formula & symmetry & theory & result \\
\hline
GaMnPt3 & C2/c & r²SCAN & occupation n_4p per Ga atom 2.4; occupied Ga 4p band center relative to the Fermi level -4.62 eV \\
MgO6TaTe & P-31c & r²SCAN & occupation n_2p per O atom 5.0; occupied O 2p band center relative to the Fermi level -4.62 eV \\
CaO8P2Sn & C2/c & r²SCAN & occupation n_2p per O atom 5.1; DOS-weighted average of E − E_VBM over occupied O 2p states -2.82 eV \\
Mn6Fe2Co & P21/m & r²SCAN & occupation n_3d per Mn atom 5.7; occupied Mn 3d band center relative to the Fermi level -2.96 eV; occupation n_3d per Fe atom 6.7; occupied Fe 3d band center relative to the Fermi level -2.64 eV; occupation n_3d per Co atom 7.9; occupied Co 3d band center relative to the Fermi level -2.05 eV \\
Al2Pd3Ti & P4/mmm & r²SCAN & occupation n_3d per Ti atom 2.8; occupied Ti 3d band center relative to the Fermi level -1.72 eV; occupation n_4d per Pd atom 9.3; occupied Pd 4d band center relative to the Fermi level -4.09 eV; occupation n_3p per Al atom 2.2; occupied Al 3p band center relative to the Fermi level -4.31 eV \\
Ag3F8Pd & C222 & r²SCAN & occupation n_4d per Ag atom 9.7; occupied Ag 4d band center relative to the Fermi level -1.96 eV; occupation n_4d per Pd atom 7.6; occupied Pd 4d band center relative to the Fermi level -5.02 eV; occupation n_2p per F atom 5.6; occupied F 2p band center relative to the Fermi level -4.46 eV \\
CuNi12Zn3 & P4/mmm & r²SCAN & occupation n_3d per Ni atom 8.9; occupied Ni 3d band center relative to the Fermi level -1.89 eV; occupation n_3d per Cu atom 9.7; occupied Cu 3d band center relative to the Fermi level -3.17 eV; occupation n_3d per Zn atom 10; occupied Zn 3d band center relative to the Fermi level -7.30 eV \\
Mg7In4Sn & P-3m1 & r²SCAN & occupation n_5s per In atom 1.5; occupied In 5s band center relative to the Fermi level -5.11 eV; occupation n_5p per In atom 2.7; occupied In 5p band center relative to the Fermi level -2.91 eV; occupation n_5s per Sn atom 1.7; occupied Sn 5s band center relative to the Fermi level -7.15 eV \\
Sb2Ti3V3 & R32 & r²SCAN & occupation n_5p per Sb atom 3.8; occupied Sb 5p band center relative to the Fermi level -4.26 eV \\
AlGa4Zn & C2/c & r²SCAN & occupation n_3p per Al atom 2.1; occupied Al 3p band center relative to the Fermi level -4.66 eV \\
AgF6HfNa & P-31c & r²SCAN & occupation n_4d per Ag atom 10; DOS-weighted average of E − E_VBM over occupied Ag 4d states -0.51 eV; occupation n_5d per Hf atom 1.4; DOS-weighted average of E − E_VBM over occupied Hf 5d states -4.98 eV; occupation n_2p per F atom 5.6; DOS-weighted average of E − E_VBM over occupied F 2p states -3.98 eV \\
AgNbO(SeO3)2 & Cmcm & r²SCAN+rVV10 & occupation n_4d per Ag atom 9.9; DOS-weighted average of E − E_VBM over occupied Ag 4d states -1.46 eV; occupation n_4d per Nb atom 2.5; DOS-weighted average of E − E_VBM over occupied Nb 4d states -5.17 eV; occupation n_4p per Se atom 2.0; DOS-weighted average of E − E_VBM over occupied Se 4p states -5.91 eV \\
S2Se2VW & P-6m2 & r²SCAN+rVV10 & occupation n_3d per V atom 3.9; DOS-weighted average of E − E_VBM over occupied V 3d states -2.35 eV; occupation n_5d per W atom 4.9; DOS-weighted average of E − E_VBM over occupied W 5d states -3.88 eV; occupation n_4p per Se atom 4.3; DOS-weighted average of E − E_VBM over occupied Se 4p states -3.25 eV \\
AuHfTe3Tl & P21/m & r²SCAN+rVV10 & occupation n_5s per Te atom 1.8; DOS-weighted average of E − E_VBM over occupied Te 5s states -11.61 eV; occupation n_5p per Te atom 4.4; DOS-weighted average of E − E_VBM over occupied Te 5p states -3.04 eV \\
α-aluminum sulfide & P61 & r²SCAN & occupation n_3p per Al atom 1.6; occupation n_3p per S atom 4.7; DOS-weighted average of E − E_VBM over occupied S 3p states -2.19 eV \\
Ca3Ni2Zn9 & Immm & r²SCAN & occupation n_3d per Ni atom 9.1; occupied Ni 3d band center relative to the Fermi level -1.57 eV; occupation n_3d per Zn atom 10; occupied Zn 3d band center relative to the Fermi level -7.45 eV \\